Computed values

We ran PBEsol on rescaled r2SCAN geometries on a suspended (111)-oriented film, 1.18 nm in thickness, of Al₃Sc (scandium trialuminide) (Pm3̄m, no. 221) (number of atomic layers N = 5) (remark: not checked against measurements) and found that its energy ΔE above the bulk crystalline phase (T = 0 K) is 0.252 eV atom⁻¹ and its energy relative to bulk, normalised to the nominal surface area (T = 0 K) is 1.41 J/m^2.
We ran r²SCAN on a free-standing 1.25 nm diameter [100] nanowire of NbAs (I41md) (24 atoms per repeat, as Nb12As12) (remark: not checked against measurements; partly reconstructed from the ideal cut; magnetic here, unlike the bulk, perhaps spuriously) and found that its energy ΔE above the bulk crystalline phase (T = 0 K) is 0.577 eV atom⁻¹ and its energy relative to bulk, normalised to the nominal surface area (T = 0 K) is 1.63 J/m^2.
When a free-standing [110] nanowire (d = 0.55 nm) of Mo₂N (dimolybdenum nitride) (I4₁/amd, no. 141) (12 atoms/cell, cell formula Mo₈N₄) is calculated with PBEsol on rescaled r2SCAN geometries (remark: not checked against measurements; partly reconstructed from the ideal cut), the energy ΔE above the bulk crystalline phase (T = 0 K) is 1.544 eV atom⁻¹ and the energy relative to bulk, normalised to the nominal surface area (T = 0 K) is 2.89 J/m^2.
We ran PBEsol on rescaled r2SCAN geometries on a suspended (101̄0)-oriented film, 3.08 nm in thickness, of MoP (molybdenum phosphide) (P6̄m2, no. 187) (22 atomic planes, top and bottom surfaces differ, upper one terminated by P) (remark: not checked against measurements) and found that its energy ΔE above the bulk crystalline phase (T = 0 K) is 0.140 eV atom⁻¹ and its energy relative to bulk, normalised to the nominal surface area (T = 0 K) is 2.43 J/m^2.
We ran PBEsol on rescaled r2SCAN geometries on a suspended (111)-oriented film, 2.45 nm in thickness, of CoSi₂ (cobalt disilicide) (Fm3̄m, no. 225) (atomic layers: 24, termination: Si on Co (both surfaces), as-cut outer layer spacing: 0.77 Å) (remark: not checked against measurements) and found that its energy ΔE above the bulk crystalline phase (T = 0 K) is 0.110 eV atom⁻¹ and its energy relative to bulk, normalised to the nominal surface area (T = 0 K) is 1.73 J/m^2.
We ran RPBE on rescaled r2SCAN geometries on a free-standing [010] nanowire (d = 0.58 nm) of RhSi (rhodium silicide) (Pnma, no. 62) (6 atoms/cell, cell formula Rh₃Si₃) (remark: not checked against measurements) and found that its energy ΔE above the bulk crystalline phase (T = 0 K) is 0.982 eV atom⁻¹ and its energy relative to bulk, normalised to the nominal surface area (T = 0 K) is 1.64 J/m^2.
We ran RPBE on rescaled r2SCAN geometries on a free-standing 0.48 nm diameter [100] nanowire of TiN (Fm-3m) (8 atoms per repeat, as Ti4N4) (remark: not checked against measurements) and found that its energy ΔE above the bulk crystalline phase (T = 0 K) is 0.808 eV atom⁻¹ and its energy relative to bulk, normalised to the nominal surface area (T = 0 K) is 1.60 J/m^2.
We ran r²SCAN on a suspended (110)-oriented film, 1.06 nm in thickness, of AlIr (Pm3̄m, no. 221) (number of atomic layers N = 5) (remark: not checked against measurements) and found that its energy ΔE above the bulk crystalline phase (T = 0 K) is 0.327 eV atom⁻¹ and its energy relative to bulk, normalised to the nominal surface area (T = 0 K) is 2.07 J/m^2.
When a free-standing 1.58 nm diameter [111] nanowire of Al (Fm-3m) (85 atoms per repeat) is calculated with RPBE on rescaled r2SCAN geometries (remark: not checked against measurements), the energy ΔE above the bulk crystalline phase (T = 0 K) is 0.241 eV atom⁻¹ and the energy relative to bulk, normalised to the nominal surface area (T = 0 K) is 0.92 J/m^2.
We ran r²SCAN on a suspended (110)-oriented film, 1.09 nm in thickness, of Ir (iridium) (Fm3̄m, no. 225) (number of atomic layers N = 8) (remark: not checked against measurements; magnetic here, unlike the bulk, perhaps spuriously) and found that its energy ΔE above the bulk crystalline phase (T = 0 K) is 0.504 eV atom⁻¹ and its energy relative to bulk, normalised to the nominal surface area (T = 0 K) is 3.08 J/m^2.
We ran PBEsol on rescaled r2SCAN geometries on a suspended (111)-oriented film, 1.82 nm in thickness, of Mo (molybdenum) (Im3̄m, no. 229) (number of atomic layers N = 20) (remark: not checked against measurements) and found that its energy ΔE above the bulk crystalline phase (T = 0 K) is 0.354 eV atom⁻¹ and its energy relative to bulk, normalised to the nominal surface area (T = 0 K) is 3.35 J/m^2.
We ran PBEsol on rescaled r2SCAN geometries on a free-standing [110] nanowire (d = 1.51 nm) of Ag (elemental silver) (Fm3̄m, no. 225) (30 atoms per period) (remark: not checked against measurements) and found that its energy ΔE above the bulk crystalline phase (T = 0 K) is 0.313 eV atom⁻¹ and its energy relative to bulk, normalised to the nominal surface area (T = 0 K) is 1.12 J/m^2.
We ran r²SCAN on a suspended (101̄0)-oriented film, 3.09 nm in thickness, of Os (osmium) (P6₃/mmc, no. 194) (atomic layers: 26, termination: Os (both surfaces), as-cut outer layer spacing: 0.79 Å) (remark: not checked against measurements; magnetic here, unlike the bulk, perhaps spuriously) and found that its energy ΔE above the bulk crystalline phase (T = 0 K) is 0.207 eV atom⁻¹ and its energy relative to bulk, normalised to the nominal surface area (T = 0 K) is 3.65 J/m^2.
We ran PBEsol on rescaled r2SCAN geometries on a free-standing 0.44 nm diameter [001] nanowire of WSi2 (I4/mmm) (9 atoms per repeat, as W3Si6) (remark: not checked against measurements; partly reconstructed from the ideal cut) and found that its energy ΔE above the bulk crystalline phase (T = 0 K) is 1.957 eV atom⁻¹ and its energy relative to bulk, normalised to the nominal surface area (T = 0 K) is 2.60 J/m^2.
When a free-standing [100] nanowire (d = 0.75 nm) of Cu (copper) (Fm3̄m, no. 225) (14 atoms per period) is calculated with PBEsol on rescaled r2SCAN geometries (remark: not checked against measurements), the energy ΔE above the bulk crystalline phase (T = 0 K) is 0.773 eV atom⁻¹ and the energy relative to bulk, normalised to the nominal surface area (T = 0 K) is 2.06 J/m^2.
When a suspended (112̄0)-oriented film, 0.65 nm in thickness, of Pd₂Si (palladium silicide) (P6̄2m, no. 189) (thickness: 10 atomic layers, non-equivalent faces, top termination: Pd, cut 0.44 Å above the next Pd layer) is calculated with r²SCAN (remark: not checked against measurements), the energy ΔE above the bulk crystalline phase (T = 0 K) is 0.453 eV atom⁻¹ and the energy relative to bulk, normalised to the nominal surface area (T = 0 K) is 1.66 J/m^2.
We ran PBEsol on rescaled r2SCAN geometries on a free-standing 0.57 nm diameter [100] nanowire of RuSi (Pm-3m) (6 atoms per repeat, as Ru3Si3) (remark: not checked against measurements) and found that its energy ΔE above the bulk crystalline phase (T = 0 K) is 1.464 eV atom⁻¹ and its energy relative to bulk, normalised to the nominal surface area (T = 0 K) is 2.71 J/m^2.
When a suspended (100)-oriented film, 1.94 nm in thickness, of RuAl (ruthenium aluminide) (Pm3̄m, no. 221) (13 atomic planes thick, aluminum outermost on each side) is calculated with PBEsol on rescaled r2SCAN geometries (remark: not checked against measurements), the excess energy with respect to bulk at 0 K with metallic aluminum as the reference for surplus atoms is 0.070 eV atom⁻¹ and the surface energy per nominal area at 0 K (excess atoms referenced to Al metal) is 0.82 J/m^2.
When a suspended (001)-oriented film, 0.75 nm in thickness, of TiSi (titanium monosilicide) (Pnma, no. 62) (12 atomic layers, both surfaces Si/Ti-terminated and cleaved 1.13 Å above the next Si/Ti layer) is calculated with PBEsol on rescaled r2SCAN geometries (remark: not checked against measurements), the energy ΔE above the bulk crystalline phase (T = 0 K) is 0.521 eV atom⁻¹ and the energy relative to bulk, normalised to the nominal surface area (T = 0 K) is 2.14 J/m^2.
We ran RPBE on rescaled r2SCAN geometries on a free-standing 0.66 nm thick (100) film of TaP (I41md) (4 atomic layers) (remark: not checked against measurements) and found that its energy ΔE above the bulk crystalline phase (T = 0 K) is 0.739 eV atom⁻¹ and its energy relative to bulk, normalised to the nominal surface area (T = 0 K) is 2.46 J/m^2.
We ran PBEsol on rescaled r2SCAN geometries on a free-standing 0.44 nm diameter [110] nanowire of Ta (Im-3m) (4 atoms per repeat) (remark: not checked against measurements; run without spin, though it may be magnetic) and found that its energy ΔE above the bulk crystalline phase (T = 0 K) is 3.034 eV atom⁻¹ and its energy relative to bulk, normalised to the nominal surface area (T = 0 K) is 3.03 J/m^2.
When a free-standing 0.57 nm diameter [001] nanowire of NiSi (Pnma) (12 atoms per repeat, as Ni6Si6) is calculated with RPBE on rescaled r2SCAN geometries (remark: not checked against measurements; partly reconstructed from the ideal cut), the energy ΔE above the bulk crystalline phase (T = 0 K) is 0.933 eV atom⁻¹ and the energy relative to bulk, normalised to the nominal surface area (T = 0 K) is 1.74 J/m^2.
When a suspended (100)-oriented film, 0.63 nm in thickness, of W (tungsten) (Im3̄m, no. 229) (number of atomic layers N = 4) is calculated with RPBE on rescaled r2SCAN geometries (remark: not checked against measurements), the energy ΔE above the bulk crystalline phase (T = 0 K) is 1.203 eV atom⁻¹ and the energy relative to bulk, normalised to the nominal surface area (T = 0 K) is 3.77 J/m^2.
We ran r²SCAN on a free-standing 0.41 nm thick (100) film of Au (Fm-3m) (2 atomic layers) (remark: not checked against measurements) and found that its energy ΔE above the bulk crystalline phase (T = 0 K) is 0.582 eV atom⁻¹ and its energy relative to bulk, normalised to the nominal surface area (T = 0 K) is 1.10 J/m^2.